1. gaseous MnCp(CO)2(NH3)⁻, doublet, in loosely held pieces, anion of: amminedicarbonyl(cyclopentadienyl)manganese: ωB97X-D3(BJ) Hirshfeld partial charge on manganese -0.03 e, integrated spin density on the Mn atom (Hirshfeld partitioning) 1.28